{"formula": "Ga2O3 with an amorphous structure", "case": "O vacancy (charge +1; the missing O was bonded to 3 Ga; nearest metals Ga at 1.7 Å, Ga at 1.8 Å, Ga at 2.1 Å, Ga at 3.1 Å and Ga at 3.1 Å)", "xc": "HSE06 on r2SCAN geometries", "remark": "not checked against measurements; a learned potential made the glass; this form is never the stable one in HSE06", "square root of the second central moment of the full EPR spectrum due to In, Ga and H hyperfine interactions [mT]": 100.8, "rms EPR linewidth ΔB_rms (whole pattern, In, Ga and H hyperfine structure, top-contributing nucleus left out) [mT]": 13.4, "effective fraction of the ~180-atom cell over which the spin is delocalised (participation ratio)": 0.030}
{"formula": "a-InGaZnO4 (cooling rate 270 K/ps)", "case": "interstitial H (charge 0; as H on metal; nearest metals Zn at 1.7 Å, Ga at 2.4 Å, Zn at 2.5 Å, Ga at 2.8 Å and In at 3.0 Å)", "xc": "r2SCAN", "remark": "not checked against measurements; a learned potential made the glass; the structure isn't a minimum in HSE06; this form is never the stable one in HSE06", "square root of the second central moment of the full EPR spectrum due to In, Ga and H hyperfine interactions [mT]": 17.9, "rms EPR linewidth ΔB_rms (whole pattern, In, Ga and H hyperfine structure, top-contributing nucleus left out) [mT]": 7.6, "effective fraction of the ~170-atom cell over which the spin is delocalised (participation ratio)": 0.033}
{"formula": "amorphous InGaZnO_x (In/Ga/Zn molar ratio 1/3/2)", "case": "O vacancy (charge +1; the missing O was bonded to 2 Ga and 1 Zn; nearest metals Ga at 1.7 Å, Zn at 2.9 Å, Ga at 3.0 Å, Ga at 3.1 Å and Ga at 3.3 Å)", "xc": "r2SCAN", "remark": "not checked against measurements; a learned potential made the glass; this form is never the stable one in HSE06", "square root of the second central moment of the full EPR spectrum due to In, Ga and H hyperfine interactions [mT]": 121.1, "rms EPR linewidth ΔB_rms (whole pattern, In, Ga and H hyperfine structure, top-contributing nucleus left out) [mT]": 27.7, "effective fraction of the ~170-atom cell over which the spin is delocalised (participation ratio)": 0.023}
{"formula": "indium gallium oxide (amorphous, 1 In per 5 Ga)", "case": "O vacancy holding one H (charge 0; as H on metal; the missing O was bonded to 3 Ga; nearest metals Ga at 1.9 Å, Ga at 1.9 Å, Ga at 2.0 Å, Ga at 3.1 Å and Ga at 3.6 Å)", "xc": "LAK on r2SCAN geometries", "remark": "not checked against measurements; a learned potential made the glass; this form is never the stable one in HSE06", "square root of the second central moment of the full EPR spectrum due to In, Ga and H hyperfine interactions [mT]": 163.8, "rms EPR linewidth ΔB_rms (whole pattern, In, Ga and H hyperfine structure, top-contributing nucleus left out) [mT]": 8.1, "effective fraction of the ~180-atom cell over which the spin is delocalised (participation ratio)": 0.019}
{"formula": "gallium zinc oxide (amorphous, 2 Ga per 1 Zn)", "case": "O vacancy (charge +1; the missing O was bonded to 3 Ga; nearest metals Ga at 1.9 Å, Ga at 2.1 Å, Ga at 2.4 Å, Ga at 2.8 Å and Zn at 3.1 Å)", "xc": "LAK on r2SCAN geometries", "remark": "not checked against measurements; a learned potential made the glass; this form is never the stable one in HSE06", "square root of the second central moment of the full EPR spectrum due to In, Ga and H hyperfine interactions [mT]": 73.5, "rms EPR linewidth ΔB_rms (whole pattern, In, Ga and H hyperfine structure, top-contributing nucleus left out) [mT]": 5.1, "effective fraction of the ~170-atom cell over which the spin is delocalised (participation ratio)": 0.041}
{"formula": "amorphous InGaZnO_x (In/Ga/Zn molar ratio 1/1/2)", "case": "O vacancy (charge +1; the missing O was bonded to 1 In and 3 Zn; nearest metals Zn at 1.9 Å, In at 1.9 Å, Zn at 2.3 Å, Zn at 2.5 Å and Zn at 3.5 Å)", "xc": "LAK on r2SCAN geometries", "remark": "not checked against measurements; a learned potential made the glass; this form is never the stable one in HSE06", "square root of the second central moment of the full EPR spectrum due to In, Ga and H hyperfine interactions [mT]": 346.5, "rms EPR linewidth ΔB_rms (whole pattern, In, Ga and H hyperfine structure, top-contributing nucleus left out) [mT]": 3.8, "effective fraction of the ~160-atom cell over which the spin is delocalised (participation ratio)": 0.047}
{"formula": "amorphous InGaZnO_x (In/Ga/Zn molar ratio 4/1/1)", "case": "interstitial H (charge 0; with a neutral H atom or a hole on O)", "xc": "HSE06 on r2SCAN geometries", "remark": "not checked against measurements; a learned potential made the glass; such forms are almost never the stable ones; most sites ionize in HSE06", "standard deviation σ of the entire electron paramagnetic resonance spectrum due to indium, gallium and hydrogen hyperfine splittings, mean of 5 sites [mT]": 28.2, "square root of the second central moment of the full In, Ga and H EPR hyperfine pattern, minimum over 5 sites [mT]": 17.4, "second-moment width √M_2 of the whole EPR spectrum from In, Ga and H hyperfine couplings (highest of 5 sites) [mT]": 44.5, "1σ spread among 5 sites in the standard deviation of the whole electron spin resonance pattern due to indium, gallium and hydrogen hyperfine splittings [mT]": 12.0}
{"formula": "amorphous InGaZnO_x (In/Ga/Zn molar ratio 3/2/1)", "case": "O vacancy (charge +1; the missing O was bonded to 1 In, 2 Ga and 1 Zn; nearest metals In at 2.0 Å, Ga at 2.0 Å, Zn at 2.5 Å, Ga at 2.5 Å and Ga at 3.5 Å)", "xc": "LAK on r2SCAN geometries", "remark": "not checked against measurements; a learned potential made the glass; this form is never the stable one in HSE06", "square root of the second central moment of the full EPR spectrum due to In, Ga and H hyperfine interactions [mT]": 170.1, "rms EPR linewidth ΔB_rms (whole pattern, In, Ga and H hyperfine structure, top-contributing nucleus left out) [mT]": 26.4, "effective fraction of the ~170-atom cell over which the spin is delocalised (participation ratio)": 0.049}
{"formula": "amorphous InGaZnO_x (In/Ga/Zn molar ratio 1/2/1)", "case": "O vacancy holding one H (charge 0; as H on metal; the missing O was bonded to 1 In and 2 Ga; nearest metals Ga at 1.9 Å, In at 2.1 Å, Ga at 2.6 Å, Zn at 2.7 Å and In at 3.3 Å)", "xc": "r2SCAN", "remark": "not checked against measurements; a learned potential made the glass; this form is never the stable one in HSE06", "square root of the second central moment of the full EPR spectrum due to In, Ga and H hyperfine interactions [mT]": 229.0, "rms EPR linewidth ΔB_rms (whole pattern, In, Ga and H hyperfine structure, top-contributing nucleus left out) [mT]": 26.4, "effective fraction of the ~170-atom cell over which the spin is delocalised (participation ratio)": 0.043}
{"formula": "amorphous Ga-Zn oxide (Ga:Zn = 1:5)", "case": "O vacancy holding one H (charge 0; as H on metal; the missing O was bonded to 4 Zn; nearest metals Zn at 1.7 Å, Zn at 2.1 Å, Zn at 2.2 Å, Zn at 2.7 Å and Ga at 3.2 Å)", "xc": "r2SCAN", "remark": "not checked against measurements; a learned potential made the glass; it may ionize in a larger cell; this form is never the stable one in HSE06", "square root of the second central moment of the full EPR spectrum due to In, Ga and H hyperfine interactions [mT]": 3.4, "rms EPR linewidth ΔB_rms (whole pattern, In, Ga and H hyperfine structure, top-contributing nucleus left out) [mT]": 2.1, "effective fraction of the ~150-atom cell over which the spin is delocalised (participation ratio)": 0.065}
{"formula": "gallium zinc oxide (amorphous, 1 Ga per 2 Zn)", "case": "O vacancy (charge +1; the missing O was bonded to 2 Ga and 1 Zn; nearest metals Ga at 1.7 Å, Ga at 1.7 Å, Zn at 2.2 Å, Zn at 2.7 Å and Zn at 3.6 Å)", "xc": "LAK on r2SCAN geometries", "remark": "not checked against measurements; a learned potential made the glass; this form is never the stable one in HSE06", "square root of the second central moment of the full EPR spectrum due to In, Ga and H hyperfine interactions [mT]": 36.5, "rms EPR linewidth ΔB_rms (whole pattern, In, Ga and H hyperfine structure, top-contributing nucleus left out) [mT]": 13.8, "effective fraction of the ~160-atom cell over which the spin is delocalised (participation ratio)": 0.068}
{"formula": "gallium zinc oxide (amorphous, 1 Ga per 1 Zn)", "case": "interstitial H (charge 0; as H on metal; nearest metals Zn at 1.8 Å, Zn at 1.9 Å, Zn at 2.2 Å, Zn at 2.6 Å and Zn at 2.8 Å)", "xc": "HSE06 on r2SCAN geometries", "remark": "not checked against measurements; a learned potential made the glass; the structure isn't a minimum in HSE06; this form is never the stable one in HSE06", "square root of the second central moment of the full EPR spectrum due to In, Ga and H hyperfine interactions [mT]": 15.3, "rms EPR linewidth ΔB_rms (whole pattern, In, Ga and H hyperfine structure, top-contributing nucleus left out) [mT]": 1.0, "effective fraction of the ~160-atom cell over which the spin is delocalised (participation ratio)": 0.042}
{"formula": "amorphous InGaZnO_x (In/Ga/Zn molar ratio 5/1/6)", "case": "O vacancy (charge +1; the missing O was bonded to 1 In, 1 Ga and 1 Zn; nearest metals Ga at 1.8 Å, Zn at 2.1 Å, In at 2.4 Å, Zn at 3.3 Å and Zn at 3.8 Å)", "xc": "LAK on r2SCAN geometries", "remark": "not checked against measurements; a learned potential made the glass; it may ionize in a larger cell; this form is never the stable one in HSE06", "square root of the second central moment of the full EPR spectrum due to In, Ga and H hyperfine interactions [mT]": 97.3, "rms EPR linewidth ΔB_rms (whole pattern, In, Ga and H hyperfine structure, top-contributing nucleus left out) [mT]": 7.4, "effective fraction of the ~160-atom cell over which the spin is delocalised (participation ratio)": 0.038}
{"formula": "amorphous InGaZnO_x (In/Ga/Zn molar ratio 1/4/1)", "case": "O vacancy holding one H (charge 0; as H on metal; the missing O was bonded to 3 Ga; nearest metals Ga at 1.8 Å, Ga at 2.0 Å, Ga at 2.3 Å, In at 2.9 Å and Zn at 3.1 Å)", "xc": "HSE06 on r2SCAN geometries", "remark": "not checked against measurements; a learned potential made the glass; the structure isn't a minimum in HSE06; this form is never the stable one in HSE06", "square root of the second central moment of the full EPR spectrum due to In, Ga and H hyperfine interactions [mT]": 540.8, "rms EPR linewidth ΔB_rms (whole pattern, In, Ga and H hyperfine structure, top-contributing nucleus left out) [mT]": 12.1, "effective fraction of the ~170-atom cell over which the spin is delocalised (participation ratio)": 0.035}
{"formula": "amorphous InGaZnO_x (In/Ga/Zn molar ratio 1/3/6)", "case": "O vacancy (charge +1; the missing O was bonded to 1 Ga and 2 Zn; nearest metals Zn at 1.6 Å, Ga at 1.8 Å, Zn at 2.4 Å, Zn at 2.6 Å and Ga at 2.8 Å)", "xc": "HSE06 on r2SCAN geometries", "remark": "not checked against measurements; a learned potential made the glass; this form is never the stable one in HSE06", "square root of the second central moment of the full EPR spectrum due to In, Ga and H hyperfine interactions [mT]": 70.5, "rms EPR linewidth ΔB_rms (whole pattern, In, Ga and H hyperfine structure, top-contributing nucleus left out) [mT]": 4.0, "effective fraction of the ~150-atom cell over which the spin is delocalised (participation ratio)": 0.041}
{"formula": "amorphous In-Zn oxide (In:Zn = 1:1)", "case": "interstitial H (charge 0; as H on metal; nearest metals Zn at 1.7 Å, Zn at 1.9 Å, Zn at 2.5 Å, Zn at 3.1 Å and Zn at 3.1 Å)", "xc": "HSE06 on r2SCAN geometries", "remark": "not checked against measurements; a learned potential made the glass; the structure isn't a minimum in HSE06; this form is never the stable one in HSE06", "square root of the second central moment of the full EPR spectrum due to In, Ga and H hyperfine interactions [mT]": 16.9, "rms EPR linewidth ΔB_rms (whole pattern, In, Ga and H hyperfine structure, top-contributing nucleus left out) [mT]": 5.2, "effective fraction of the ~160-atom cell over which the spin is delocalised (participation ratio)": 0.040}